Simulation summary

Compound	Symmetry	Case	Theory	Result
Al2Zr2GeO6(BO3)2	C2	temperature: 300	HSE06	largest eigenvalue of the κ_l tensor at room temperature (HSE06 + BTE) 9.75 W/m-K; orientation-averaged phonon thermal conductivity at room temperature excluding phonon-isotope scattering (BTE with the HSE06 hybrid functional) 9.09 W/m-K; relative weight of the four-phonon channel in the scattering of phonons that carry heat, from HSE06-based Boltzmann transport at room temperature 2.2 %; mean free path above which phonons carry half of the heat at room temperature (Boltzmann transport, HSE06) 52.6 nm; κ_L along a at room temperature (HSE06, BTE) 8.98 W/m-K; κ_ph,b (300 K, HSE06 BTE) 8.93 W/m-K
CaAlSi	Pnma	(1 0 1) surface plane	r²SCAN	E_surf 0.65 J m⁻²
ZrCuAl4	I4/mmm	-	r²SCAN	phonon contribution to the resistivity at room temperature along the best-conducting axis 11.32 uOhm cm; resistivity anisotropy ρ_max/ρ_min 2.46; r2SCAN electron-phonon resistivity at 77 K in the Ziman approximation 1.60 uOhm cm; temperature coefficient of resistivity (TCR) due to electron-phonon scattering at room temperature, calculated with r2SCAN 0.387 % per K; r2SCAN Drude scattering time τ at room temperature 12.7 fs; plasma energy ħω_p (r2SCAN) 5.22 eV
Ti3O5	C2/m	-	r²SCAN+U	net magnetic moment μ 0.00 μB/atom
Be2PN3	Cmc21	-	HSE06	theoretical band-gap energy 6.33 eV
Pb2YAgTe4	Cmmm	-	r²SCAN+rVV10	theoretical band-gap energy 1.24 eV
HgCd3As2I3	Pbca	-	HSE06	net magnetic moment μ 0.00 μB/atom
V3Ir2Pt	P4/mmm	-	r²SCAN	maximum local moment m_max 0.64 μ_B; J_s 0.00 T; absolute spin polarisation at the Fermi level 0.00 %; energy of the lowest non-ferromagnetic order relative to the ferromagnetic state -6 meV per magnetic atom